{"formula": "tetragonal VPd5As", "sg": "P4/mmm", "case": "neutral As vacancy (Vac(As)), 28-atom cell, from the pure elements", "xc": "HSE06", "remark": "doubtful: it includes the strain energy of another functional's geometry", "defect formation energy [eV]": 2.7}
{"formula": "NbS2H", "case": "Te on the S site (Te(S)) in a sheet, 1 in 18", "xc": "GGA-PBEsol", "remark": "doubtful", "ionization potential [eV]": 6.6}
{"formula": "Ni8Sn2Sb", "sg": "Immm", "case": "(001) surface, 10.9 Å film", "xc": "N12", "DOS within ~0.2 eV of EF [states/eV per atom]": 0.727}
{"formula": "trigonal BiGaTeO6(11-20)", "sg": "P312", "case": "5.2 Å film", "xc": "HSE06", "ionization potential [eV]": 8.1}
{"formula": "HfTiZnN", "sg": "Cmcm", "xc": "HSE06", "DOS within ~0.4 eV of EF [states/eV per atom]": 0.324}
{"formula": "cubic U4Re7Si6", "sg": "Im-3m", "case": "neutral Si interstitial (Si(i)), 34-atom cell", "xc": "BEEF-vdW", "DOS within ~0.4 eV of EF [states/eV per atom]": 0.964}
{"formula": "monoclinic YLuCl2Br4", "sg": "C2", "xc": "rev-vdW-DF2", "isotropic shear modulus μ (Hill approximation) [GPa]": 5.97, "Hill Young's modulus EH [GPa]": 15.34, "maximum zone-centre phonon frequency ω_max of the modelled cell [1/cm]": 252.2, "energy relative to the composition-weighted average of YClBr2 and LuClBr2 in their C2/m forms [meV atom⁻¹]": 0.078, "Poisson's ratio (Hill)": 0.284}
{"formula": "tetragonal CoNi5(1 1 0)", "sg": "P4/mmm", "case": "5.2 Å film", "xc": "HSE12", "remark": "doubtful: the run may have ended in a false, metastable or unconverged electronic or spin state", "DOS within ~0.2 eV of EF [states/eV per atom]": 0.155, "spin polarisation in the vicinity of the Fermi level [%]": 24.08, "highest spin moment of any atom [μ_B]": 1.856}
{"formula": "hP12-WB2", "case": "Mn on the W site (Mn(W)), 1 in 16", "xc": "HISS", "DOS within ~0.4 eV of EF [states/eV per atom]": 0.212}
{"formula": "CdI2-type HfSe2", "case": "Te on the Hf site (Te(Hf)), 11.1% Te", "xc": "rVV10", "theoretical largest energy gap near the Fermi level [eV]": 0.604, "theoretical E_LUMO − E_HOMO [eV]": 0.604, "experimental value": "undoped HfSe2 (CdI2 type, P-3m1): band gap = 1.13 eV (indirect, optical absorption)"}
{"formula": "tetragonal TaWN(1 0 0)", "sg": "P4/nmm", "case": "9.2 Å film", "xc": "rev-vdW-DF2", "remark": "doubtful: it includes the strain energy of another functional's geometry", "surface energy [J/m2]": 3.8}
{"formula": "thortveitite (Sc2Si2O7)", "sg": "C2/m", "case": "Zn substituting for Si, 1 in 8", "xc": "GGA-PBEsol", "ΔE_sub [eV]": 8.9}